DFT results

| Crystal | Space group | Theory | Electrons per atom (filled shells, La 5d) | Band centre from the Fermi level (filled shells, La 5d) [eV] | Electrons per atom (filled shells, La 4f) | Band centre from the Fermi level (filled shells, La 4f) [eV] | Electrons per atom (filled shells, Sc 3d) | Band centre from the Fermi level (filled shells, Sc 3d) [eV] |
|---|---|---|---|---|---|---|---|---|
| lanthanum scandium oxide (La2Sc2O) | P4/mmm, tetragonal | r2SCAN meta-GGA | 2.5 | -1.11 | 0.1 | -1.17 | 1.5 | -1.02 |